Simulation summary

When the reaction Si-C + H2S → Si-SH + H-C of one molecule with one Si-C bond in amorphous hydrogenated silicon carbonitride (a-SiCN:H) containing 39 at.% hydrogen (Si₃₆N₂₂C₂₈H₅₄ model) (at one 1.85 Å bond picked as typical, with the attacked Si bonded to 1 H, 1 N and 2 C, and the leaving C to 1 H and 3 Si at angles of 106°, 110° and 116° to the bond) is calculated with r2SCAN+rVV10 (remark: this method missed its lab check on reaction energies; the glass is a bond-switching model), the reaction free energy ΔG (T = 25 °C, p = 1 bar for each gas) is 1.91 eV, the reaction free energy ΔG (T = 400 °C, p = 1 bar for each gas) is 2.53 eV and the reaction free energy ΔG (T = 900 °C, p = 1 bar for each gas) is 3.32 eV.
When a freestanding HfO₂ membrane with (101) faces and 6 cation layers, derived from the tetragonal P42/nmc polymorph (indexed on a 3.6 × 3.6 × 5.2 Å cell, 1×2 cell, bare, doped with 2 Al for Hf and 1 O vacancy per 89 Å² cell, dopants in the outermost cation layer) is calculated with LDA on r2SCAN+rVV10 geometries (remark: not checked against measurements), the E_sol (α-Al2O3 and m-HfO₂ references) is 0.689 eV per Al and the Δ(E_vac,near − E_vac,far) on doping (faces near to and far from the dopants) is -0.13 eV.
We ran r2SCAN-D4/SMD//B3LYP-D4 on the hydrolysis of the Ge-H bond of Ge(SiH₃)(OH)₂-H (SiGe cluster model) in water (3 further explicit waters, in pure water, associative path) (remark: this method missed its lab check; ωB97M-V's barriers for Ge and SiGe are far above those from measured etch rates) and found that its Gibbs energy of activation at 25 °C taken as the largest increase from the reactants or any preceding minimum is 110.6 kJ/mol and its log10 of the reaction rate per bond in 1/s from the Eyring equation for pure water at 25 °C is -6.6.
When an isolated pair of neutral P and Ge atoms (lowest electronic state found, classical scattering by the repulsive part of the potential, by centre-of-mass energy) is calculated with scalar-relativistic PBE0 (remark: not checked against measurements), the cross section for momentum transfer at an energy of 100 eV is 3.26 Å², the cross section for momentum transfer at an energy of 300 eV is 1.89 Å², the cross section for momentum transfer at an energy of 1000 eV is 0.975 Å² and the cross section for momentum transfer at an energy of 3000 eV is 0.456 Å².
When CH₂CH* → CH₂C* + H* on the Al-terminated RuAl(100) surface is calculated with rev-vdW-DF2, the TS C···H distance (bond cleavage) is 1.81 Å, the transition-state imaginary-mode wavenumber with immobile slab atoms, sign dropped is 684 cm⁻¹, the q_ads(TS), net Bader charge is -2.12 e and the ΔZPE‡ (forward) is -0.15 eV.
We ran r2SCAN+rVV10//rev-vdW-DF2 on BHCl/Mo(110) (remark: the same calculation in rev-vdW-DF2 missed its lab check) and found that its ΔE_f (vs. BH₃(g), HCl(g), H₂(g)) is -3.17 eV.
We ran DFT-PBEsol on Ir randomly substituted for Si in IrSi (iridium monosilicide) in Pnma (6.0 per 100 lattice sites, or 12% of the Si sites) (remark: a cell changed shape, which a film might not allow) and found that its g(E_F), electronic density of states per atom at the Fermi level is 0.44 states/(eV atom).
When a surface Al atom (bonded to 6 Ni and 4 Al, and to Cl of the adsorbate; level with the adsorbate-free surface's top heavy atom; one of 2 alike) beside reacted SOCl2 (split into OS (on Al and Ni) and 2 × Cl (on Al and Ni)) on clean NiAl(110) (coverage 1.08 per nm²) is calculated with PBEsol ΔSCF on r2SCAN+rVV10 geometries (remark: its lab check passed, but had no case like this; other products may be lower), the E_B(Al 2p3/2) − E_B(substrate Al 2p3/2) is 0.18 eV.
When an N atom (bonded to 2 C and Si, and to Al of the surface) of intact adsorbed trimethyl(pyrrolidino)silane on amorphous Al2O3 with 7.2 OH per nm² (coverage 0.90 per nm²) is calculated with PBEsol ΔSCF on r2SCAN+rVV10 geometries (remark: not checked against measurements; one small patch, and a learned potential made the glass; the surface is metastable, as it has a lower form; a bond of the surface opens), the core-level N 1s binding-energy shift (relative to N bonded to 2 C and Si in gaseous SiMe3(NC4H8)) is 1.29 eV.
When an N atom (in C8H24N4Ta; bonded to 2 C and Ta, and to Ru of the surface; N-C 1.46 to 1.47 Å, N-Ta 2.08 Å, N-surface Ru 2.25 Å) of reacted Ta(NMe2)5 (split into C8H24N4Ta (on Ru) and C2H6N (on Ru)) on bare Ru(0001) (coverage 0.99 per nm²) is calculated with r2SCAN+rVV10 (remark: other products may be lower), the vertical position with respect to the top non-H surface atom prior to adsorption is 2.4 Å.
When the gas-phase reaction MoMe6 + NH3 → MoMe5(NH2) + CH4 is calculated with ωB97M-V//PBE0-D3(BJ) (remark: not checked against measurements; the barrier from the reactants' complex may be much higher), the enthalpy of activation at 298 K (one step, relative to separated reactants) is 74.6 kJ/mol, the single-step Gibbs energy of the transition state relative to separated reactants at 298 K and 1 bar is 124 kJ/mol, the single-step Gibbs energy of the transition state relative to separated reactants at 500 K and 1 bar is 157 kJ/mol and the single-step Gibbs energy of the transition state relative to separated reactants at 700 K and 1 bar is 188 kJ/mol.
When a missing P atom in zinc-blende indium monophosphide in F4̄3m (charge +2, spin 1/2, about C3v symmetry, nucleus: In with 3 P at 2.51 Å, with the most spin, mean of 3 alike) is calculated with r2SCAN on HSE06 geometries (remark: this charge is never the stable one), the net spin within the atom's Voronoi cell is 0.163 electrons.
When an isolated Mo adatom on Rh(111) under 1.5% biaxial compressive strain is calculated with transition-state theory on RPBE with PBEsol's prefactor (remark: not checked against measurements), the rate constant k_hop(25 °C) per path, easiest direction is 780000 s⁻¹, the rate constant k_hop(100 °C) per path, easiest direction is 1.7e+07 s⁻¹, the rate constant k_hop(250 °C) per path, easiest direction is 5.6e+08 s⁻¹ and the rate constant k_hop(400 °C) per path, easiest direction is 3.9e+09 s⁻¹.
When Ge (germanium) in Fd3̄m (in uniaxial strain normal to (110), lateral lattice held) is calculated with RPBE (remark: not checked against measurements), the σ_ideal (uniaxial strain, first true-stress peak) is 11.9 GPa and the engineering strain at the peak of the tensile stress–strain curve is 24 %.
When aluminum cluster (n = 4) on a bare TiN(100) substrate (unreacted with the surface) is calculated with DFT-PBEsol (remark: the same calculation in r2SCAN+rVV10 missed its lab check), the energy of the heaped or upright form less the flat-lying form is 1.54 eV.
We ran RPBE//r2SCAN+rVV10 on the reaction Cl* + SiMe3* → SiMe3Cl (ligand's removal by a reducing agent's fragment; following SiMe3Cl → SiMe3* + Cl*; the grafted Si is bonded to one Al of the surface) on bare Al(111) (1.10 nm² cell) (remark: not checked against measurements) and found that its forward activation energy is 1.17 eV and its barrier for the back reaction of the adsorbed products is 1.31 eV.
We ran r2SCAN with semicore states on a Zn atom (bonded to 4 O at 1.93 to 2.00 Å) in amorphous In-Ga-Zn oxide (In:Ga:Zn = 1:3:2) (defect-free, quenched sample 7) (remark: such values missed their lab check; a learned potential made the glass) and found that its electric quadrupole interaction constant C_Q(⁶⁷Zn) is 14.6 MHz.
We ran rev-vdW-DF2//r2SCAN+rVV10 on initially bare rutile TiO2(110), after replacing 0.9 O per nm² by 2 Br each (1.15 nm² cell) (remark: a rebuilt layer, which a real surface needn't reach; sensitive to the slab's thickness) and found that its vacuum level offset between the modified and unmodified surfaces (modified minus unmodified), referenced to the bulk-like region of the slab is 0.33 eV.
When the monocation [Ga(C₂H₂O₂S)(H₂O)₄]⁺ in water solution (octahedral, singlet, ligand bound by 1 carboxyl O and 1 thiol S; ligand, in any protonation state: thioglycolate) is calculated with B3LYP-D4/C-PCM with no outer waters, the O–H bond length for the most positively charged H is 0.973 Å, the vibrational ZPE is 375.2 kJ/mol and the ligancy of Ga is 6.
We ran scalar-relativistic r2SCAN on an isolated pair of neutral Ru and Pb atoms (lowest electronic state found, the interaction energy over the bare nuclei's repulsion) (remark: not checked against measurements) and found that its screening function φ(0.9 Å) is 0.00820 and its screening function φ(1 Å) is 0.00579.
When Cu5Zn8 in I-43m is calculated with optB88-vdW//rev-vdW-DF2 (remark: not checked against measurements), the formation enthalpy at 298 K including harmonic vibrational contributions is -0.095 eV per atom.
We ran ωB97X-D3(BJ) on the first-order saddle point on the gas-phase addition pathway from MoO₂Br₂ + SiH₄ to MoH(O)(SiH₃O)Br₂ (singlet path) and found that its Si-H distance (breaking bond) is 1.71 Å, its breaking-bond Si-H MBO is 0.40, its forming Mo–H bond length is 1.79 Å, its MBO of the forming Mo–H bond is 0.52, its forming Si–O bond length is 1.94 Å and its MBO of the forming Si–O bond is 0.56.
When the gas-phase dissociation B(vinyl)Cl2 → B(vinyl)Cl + Cl is calculated with r2SCAN-D4//ωB97X-D3(BJ) (remark: not checked against measurements), the bond dissociation energy at 0 K is 5.08 eV.
We ran ωB97M-V//ωB97X-D3(BJ) on the gas-phase dissociative ionization e⁻ + Mo(C2H4)(CO)5 → Mo(C2H4)(CO)4⁺ + CO + 2 e⁻ (remark: not checked against measurements; far from the other functionals) and found that its 0 K thermochemical threshold energy is 8.81 eV.
When gaseous FeCpCl (name: chloro(cyclopentadienyl)iron) is calculated with r2SCAN-D4//ωB97X-D3(BJ) (remark: not checked against measurements), the vertical IP is 8.16 eV, the EA (vertical) is 1.19 eV, the EA_adiab is 1.23 eV and the E(neutral) − E(anion) at the anion's equilibrium geometry is 1.28 eV.
We ran r2SCAN+rVV10 on wurtzite AlN with 16.7% Zn and 16.7% Ti on the cation sublattice ((0001) film at +3% biaxial strain, one quasi-random Al32Zn8Ti8N48 cell) (remark: not checked against measurements) and found that its cell parameter a is 3.259 Å and its c-axis lattice parameter is 4.890 Å.
When a Zn atom (bonded to 3 O; to 4 O without the defect; 2.56 Å from the defect) at an O vacancy (charge 0; the missing O was bonded to 1 In and 3 Zn; nearest metals In at 1.9 Å, Zn at 2.0 Å, Zn at 2.5 Å, Zn at 2.6 Å and Zn at 3.3 Å) in amorphous In-Zn-O with In:Zn = 1:2 is calculated with DFT-r2SCAN (remark: not checked against measurements; a learned potential made the glass; the structure isn't a minimum in HSE06; includes a lasting rearrangement of the glass; with the core hole its sign may differ), the Zn 1s binding energy shift without final-state effects, relative to the Zn average in the defect-free film is 0.78 eV and the Zn 1s binding energy shift in the initial-state approximation, relative to the same atom without the defect is 0.61 eV.
We ran DFT-HSE06 on Al replacing Si adjacent to a missing C atom in 4H-carborundum in P6₃mc (4H polytype, charge 0, spin 1/2, on the hexagonal site of C and the quasi-cubic site of Si, about Cs symmetry, nucleus: C with 4 Si at 1.87 to 1.89 Å, 4.88 Å from the atom with the most spin, mean of 2 alike) and found that its A_iso(¹³C) is 19.6 MHz, its anisotropic ¹³C HFC A_aniso (A∥ = A_iso + 2A_aniso) is 2.63 MHz, its net spin within the atom's Voronoi cell is 0.029 electrons, its net s-electron spin within the atom's projector augmented-wave sphere is 0.003 electrons and its atomic p spin population ρ_p (PAW sphere) is 0.013 electrons.
We ran LAK on r2SCAN geometries on an O atom (bonded to 4 In; 3.61 Å from the defect) at interstitial H (charge +1; as a hydroxyl; nearest metals In at 2.6 Å, In at 2.7 Å, In at 2.7 Å, In at 3.0 Å and Ga at 3.0 Å) in amorphous In-Ga-O with In:Ga = 1:1 (remark: such values missed their lab check; a learned potential made the glass; includes a lasting rearrangement of the glass) and found that its C_Q(¹⁷O) is 2.51 MHz.
We ran r2SCAN-D4//ωB97X-D3(BJ) on the product complex for the gas-phase ligand-exchange reaction Ga(CH₃)₃ + BH₃ → GaH(CH₃)₂ + BH₂CH₃ (singlet) (remark: not checked against measurements) and found that its enthalpy change from the free reactants at 298 K is -157.3 kJ/mol.
We ran ωB97M-V/SMD//B3LYP-D4 with no outer waters on the aqueous conversion of [Ni(HPO4)(H2O)5] (octahedral, triplet, ligand bound by 1 phosphoryl O, protonated at phosphoryl O) to [Ni(HPO4)(H2O)4] (octahedral, triplet, ligand bound by 2 phosphoryl O, protonated at phosphoryl O) (balanced by liquid water; ligand, in any protonation state: phosphate) (remark: not checked against measurements) and found that its Gibbs energy change under standard-state conditions at 25 °C is 12.8 kJ/mol.
When gaseous CoClI is calculated with ωB97M-V//ωB97X-D3(BJ), the multiplicity of the electronic ground state is 4.